Calculated properties

InSnF3 [P21/m]; r²SCAN+rVV10; electron effective mass: 1.10 m_e
Ga<sub>3</sub>HfY [Cmcm, orthorhombic]; r2SCAN; reflectance (λ = 450 nm): 44 %; reflectance (λ = 550 nm): 45 %; reflectance (λ = 633 nm): 48 %; reflectance (λ = 650 nm): 48 %
C<sub>18</sub>H<sub>28</sub>CoF<sub>6</sub>O<sub>6</sub> [P-1, triclinic]; r²SCAN+rVV10; net magnetic moment μ: 0.05 μ_B/atom
Bi<sub>3</sub>InPt<sub>4</sub>Ba<sub>2</sub> [P-4m2, tetragonal]; r²SCAN+rVV10; perceptual lightness L*: 77; CIE a*: 4; CIE 1976 b* coordinate: 12; C* (CIELAB color): 12
K<sub>2</sub>NaO<sub>3</sub>N [I4cm, tetragonal]; r2SCAN; size of the Na NMR quadrupolar coupling C<sub>Q</sub>: 13.0 MHz; highest-frequency Na NQR line: 6.49 MHz; EFG V<sub>zz</sub> (N): -11.3 ×10²¹ V/m²; EFG asymmetry (N): 0.22; size of the N NMR quadrupolar coupling C<sub>Q</sub>: 5.59 MHz; highest-frequency N NQR line: 4.50 MHz
Zr2TaIr3 [Immm]; r2SCAN; volume: 17.9 Å³/atom
NbSr<sub>2</sub>RbO<sub>5</sub> [Immm, orthorhombic]; r2SCAN; calculated E<sub>g</sub>^dir: 3.36 eV
Ni3Cr2O8 [C2221]; r²SCAN+U; net magnetic moment μ: 0.00 μ_B/atom
AlAu<sub>2</sub> [Pnma, orthorhombic]; r2SCAN; calculated band gap in the presence of spin-orbit coupling: 0.00 eV; vs measured: AlAu2 (phase not stated): band gap = 0 eV (metallic, no gap)
V<sub>2</sub>Nb<sub>4</sub>Si<sub>3</sub>C<sub>3</sub> [C2/c, monoclinic]; r2SCAN; density of states at the Fermi level: 0.45 per eV per atom
SnIn<sub>3</sub>Na<sub>3</sub>O<sub>8</sub> [R-3m, rhombohedral]; r2SCAN; electron density-of-states effective mass: 0.33 m_e; effective density of states in the conduction band at 300 K: 4.7e+18 cm⁻³; E<sub>CB2</sub> − E<sub>CB1</sub>: 3.76 eV; hole eff. mass: 4.3 m_e; hole density-of-states effective mass: 12 m_e; valence band effective density of states N<sub>v</sub> at 300 K: 1e+21 cm⁻³
SnZnMg [P6<sub>3</sub>mc, hexagonal]; r2SCAN; perceptual lightness L*: 87; CIE a*: -1; CIE 1976 b* coordinate: 0.00; C* (CIELAB color): 1